DFT results

When PdSnTe2 in P21/m is calculated with PBEsol, the formation energy is -0.2 eV per atom. When YNbO4 in P2/c is calculated with WC (remark: doubtful: it includes the strain energy of another functional's geometry), the formation energy is -3.3 eV per atom. We ran PET-OMat-S (machine-learned potential) on Ga3AsSb2 in P3m1 and found that its volume is 28 Å³ per atom. When NaAgCl2 in P4/mmm (1/1 SL) is calculated with BLYP, the shear modulus (Hill average) is 10.30 GPa, the Young's modulus (Hill average) is 27.63 GPa, the Poisson's ratio (Hill average) is 0.341, the longitudinal speed of sound in a polycrystal is 3.480 km/s, the transverse speed of sound in a polycrystal is 1.708 km/s and the elastic Debye temperature is 198.8 K. We ran GFN1-xTB (tight binding) on WMoSe4 in P-6m2 and found that its volume is 19 Å³ per atom. When a sheet of WSeTe (180°-twisted bilayer with Se in the hollow position) is calculated with rev-vdW-DF2, the lattice constant a is 3.420 Å, the mean distance to the nearest neighbour is 2.616 Å, the height between the outermost atoms is 10.45 Å and the spacing of the two layers' centres is 6.940 Å. When Hf2GeSiO8 in I-4 is calculated with PBEsol (remark: doubtful: it includes the strain energy of another functional's geometry), the formation energy is -3.0 eV per atom. We ran PW91 on AlGa2P3 in P3m1 and found that its calculated band gap is 1.7 eV. We ran LDA on a sheet of PtSe2 (two layers, parallel, Se over a deeper Se) and found that its calculated band gap is 0.2 eV. When LaPd2GaSb in Pma2 (2 + 2 superlattice) is calculated with PBE, the formation energy is -0.9 eV per atom. We ran WC on Mn2AsP in Pmc21 (1/1 SL) (remark: doubtful: it includes the strain energy of another functional's geometry) and found that its formation energy is -0.5 eV per atom. We ran r2SCAN on FeZnSb2 in P-3m1 (remark: doubtful: it includes the strain energy of another functional's geometry) and found that its formation energy is 0.1 eV per atom. We ran PBE on LaCeCu2Sn2 in P-3m1 (1/1 SL) (remark: doubtful: it includes the strain energy of another functional's geometry) and found that its formation energy is -0.5 eV per atom. We ran optB88-vdW on La2Pt4AlGeSi2 in P4mm (1/1 SL) (remark: doubtful: it includes the strain energy of another functional's geometry) and found that its formation energy is -1.0 eV per atom. We ran WC on Sr2ScReO6 in Fm-3m (remark: doubtful) and found that its spin polarisation near the Fermi level is 15.21 % and its largest spin moment on one atom is 0.337 μB. We ran PBEsol on Li4Ag2BiSb in P-4m2 (2/2 SL) and found that its calculated band gap is 0.0 eV. We ran PET-MAD-S 1.6 (machine-learned potential) on PdCuSn2 in Pmma and found that its bulk modulus is 90 GPa. When Al3Ga3P2As4 in P-4m2 (1/1 SL) is calculated with PBE, the volume is 23 Å³ per atom. When MnFeS2O8 in Amm2 (2/2 SL) is calculated with PBE+U, the magnetic moment is 0.8 μB per atom. When AuPbO2 in P63/mmc is calculated with PBE, the lattice constant a is 3.758 Å, the lattice constant c is 12.41 Å, the density is 9.540 g/cm³, the mean distance to the nearest neighbour is 2.100 Å and the mean distance from Pb to its 6 nearest neighbours is 2.440 Å. We ran r²SCAN+D3(BJ) on a sheet of GaSe and found that its formation energy is -0.6 eV per atom. We ran PBE+rVV10L on a sheet of InGaSSe (two layers, turned 180°, Se over In) (remark: doubtful) and found that its electron affinity is 5.0 eV. When Ta4MoWCo2 in P4/mmm (1 + 1 superlattice) is calculated with EAM (force field), the volume is 16 Å³ per atom. We ran PET-MAD-S 1.6 (machine-learned potential) on In4AlGaAs4Sb2 in P3m1 (2/2 SL) and found that its volume is 29 Å³ per atom.